DFT results

According to RPBE on r²SCAN geometries, a Mo_Sc center in AlSc (space group Pm-3m, No. 221) (rich limits set by the pure elements or spontaneous vacancies, ignoring other compounds) (remark: not checked against measurements) has a Mo impurity formation energy in the Sc-rich limit, referenced to bulk Mo of 1.61 eV and a Mo impurity formation energy in the Al-rich limit, referenced to bulk Mo of 0.75 eV.
According to r²SCAN+rVV10 on rescaled r²SCAN geometries, the V_Ta–P complex in tantalum nitride (TaN) (space group P-62m, No. 189) (the lowest of the inequivalent Ta sites, P next to 3 N, including the vacancy's formation, P taken from P2 gas, removed Ta referred to the pure element) (remark: not checked against measurements) has a solution energy E_sol excluding zero-point energy of 3.22 eV and a zero-point-corrected dissolution energy (zero-point term from r²SCAN) of 3.26 eV.
At the RPBE on r²SCAN geometries level, Hf_i in amorphous Ta40W35Si25 (relaxed from the largest voids, mean over sites) (remark: not checked against measurements; a learned potential made the glass) shows a solution energy relative to bulk Hf of 1.58 eV.
According to r2SCAN meta-GGA, an I_i center in AlOs (space group Pm-3m, No. 221) (most stable site, I takes a site of Al and pushes that atom out, I next to 8 Os and 7 Al, host Al displaced off the lattice sites, I taken from HI with release of H2) (remark: not checked against measurements; the lowest interstitial has a host atom off its site, which may take a high barrier to reach; the small cell strains the interstitial, raising its energy) has a solution energy E_sol excluding zero-point energy of 10.50 eV and a heat of solution with zero-point correction of 10.52 eV.
At the PBEsol on r²SCAN geometries level, Mn on C's site in MoC (space group P-6m2) (remark: not checked against measurements) shows a Mn impurity formation energy, referenced to bulk Mn and diamond of 4.43 eV.
According to optB86b-vdW on r²SCAN geometries, a Mn_Al center in platinum dialuminide (PtAl2) (space group Fm-3m, No. 225) (rich limits set by the pure elements or spontaneous vacancies, ignoring other compounds) (remark: not checked against measurements) has a Mn impurity formation energy in the Pt-rich limit, referenced to bulk Mn of 0.13 eV and a Mn impurity formation energy in the Al-rich limit, referenced to bulk Mn of 1.46 eV.
At the optB86b-vdW on r²SCAN geometries level, a Ta_Mo center in molybdenum mononitride (MoN) (space group Pnma, No. 62) (rich limits set by the pure elements or spontaneous vacancies, ignoring other compounds) (remark: not checked against measurements; the perfect host can distort, which makes this less sure) shows a Ta impurity formation energy in the Mo-rich limit, referenced to bulk Ta of -1.09 eV and a Ta impurity formation energy in the N-rich limit, referenced to bulk Ta of -2.17 eV.
According to r2SCAN meta-GGA, Ir_i in amorphous MgSiO3 (charge 0, mean over cells' lowest sites) (remark: not checked against measurements; a learned potential made the glass; the glass settled further in some cells) has a solution energy relative to bulk Ir of 3.92 eV and a solution energy relative to a free Ir atom of -3.18 eV.
According to r2SCAN meta-GGA, a F_i center in vanadium nitride (VN) (space group P-6m2, No. 187) (most stable site, F next to 3 V and 6 N, F taken from HF with release of H2) (remark: not checked against measurements) has a solution energy E_sol excluding zero-point energy of 4.74 eV and a heat of solution with zero-point correction of 4.76 eV.
At the optB86b-vdW on r²SCAN geometries level, a Ni_Pd center in palladium silicide (Pd2Si) (space group P-62m, No. 189) (the lowest of the inequivalent sites) (remark: not checked against measurements) shows a dissolution energy of Ni with elemental bulk Ni and Pd as reference states of 0.28 eV.
At the r2SCAN meta-GGA level, Ga_i in amorphous Y2O3 (charge +1, Fermi level at mid-gap, mean over cells' lowest sites) (remark: not checked against measurements; a learned potential made the glass; the glass settled further in some cells) shows a solution energy relative to bulk Ga of 0.13 eV and a solution energy relative to a free Ga atom of -2.71 eV.
According to r2SCAN meta-GGA, a S_i center in platinum (Pt) (space group Fm-3m, No. 225) (most stable site, S next to 4 Pt, S taken from H2S with release of H2) (remark: not checked against measurements; run without spin, though r2SCAN would give the crystal moments; the small cell strains the interstitial, raising its energy) has a solution energy E_sol excluding zero-point energy of 2.65 eV and a heat of solution with zero-point correction of 2.60 eV.
At the RPBE on rescaled r²SCAN geometries level, the V_C–B complex in AlTa2C (space group P6_3/mmc, No. 194) (B next to 6 Ta, including the vacancy's formation, B taken from B2H6 with release of H2, removed C referred to the pure element) (remark: not checked against measurements) shows a solution energy E_sol excluding zero-point energy of 0.27 eV and a zero-point-corrected dissolution energy (zero-point term from r²SCAN) of -0.02 eV.
According to RPBE on r²SCAN geometries, an Ir_i center in Ta4N3 (space group I4/mmm, No. 139) (vacancy-ordered rock-salt structure) (remark: not checked against measurements) has a solution energy of Ir relative to bulk Ir of 5.00 eV.
At the PBEsol on r²SCAN geometries level, a Sb_i center in titanium nitride (TiN) (space group Fm-3m, No. 225) (remark: not checked against measurements; it pushes an atom of N off its site) shows a solution energy of Sb relative to bulk Sb of 14.23 eV.
According to PBE0-D3(BJ) on r²SCAN+rVV10 geometries, one Kr atom in Sc2O3 glass (at one cell's lowest site, centred 1.01 Å from the nearest atom of the undisturbed glass, closest contact Kr to Sc 2.71 Å) (remark: not checked against measurements; a learned potential made the glass; bonds of the glass change) has a gas insertion energy E_ins (w.r.t. the free gas, negative for binding) of 2.96 eV.
At the r2SCAN meta-GGA level, Rh_i in amorphous GeO2 (charge -1, Fermi level at mid-gap, mean over cells' lowest sites) (remark: not checked against measurements; a learned potential made the glass) shows a solution energy relative to bulk Rh of 3.51 eV and a solution energy relative to a free Rh atom of -1.90 eV.
At the r2SCAN meta-GGA level, Mo on Zr's site in ZrC (space group Fm-3m) (remark: not checked against measurements) shows a dissolution energy of Mo with elemental bulk Mo and Zr as reference states of 2.15 eV.
According to r2SCAN meta-GGA, a Hf_Si center in rhodium silicide (RhSi) (space group Pnma, No. 62) (remark: not checked against measurements) has a dissolution energy of Hf with elemental bulk Hf and Si as reference states of 1.26 eV.
At the r2SCAN meta-GGA level, B_i in amorphous Ta75Si25 (relaxed from the largest voids, mean over sites) (remark: not checked against measurements; a learned potential made the glass) shows a solution energy relative to bulk B of -0.70 eV.
At the PBEsol on r²SCAN geometries level, Os on N's site in Ta4N5 (space group I4/m) (the lowest of the inequivalent sites, rich limits set by the pure elements or spontaneous vacancies, ignoring other compounds) (remark: not checked against measurements) shows an Os impurity formation energy in the Ta-rich limit, referenced to bulk Os of 3.10 eV and an Os impurity formation energy in the N-rich limit, referenced to bulk Os of 5.37 eV.
According to r2SCAN meta-GGA, Co on Mo's site in MoSi2 (space group I4/mmm) (remark: not checked against measurements; may not be converged with the cell's size) has a dissolution energy of Co with elemental bulk Co and Mo as reference states of 2.04 eV.
At the RPBE on r²SCAN geometries level, a Bi substitutional on Al in NbAl$_3$ (space group #139) (most stable of the symmetry-inequivalent sites) (remark: not checked against measurements) shows a dissolution energy of Bi with elemental bulk Bi and Al as reference states of 2.46 eV.
According to PBEsol on r²SCAN geometries, a Sb_C center in Ti2CN (space group I4_1/amd, No. 141) (an ordered alloy) (remark: not checked against measurements) has a Sb impurity formation energy, referenced to bulk Sb and diamond of 8.08 eV.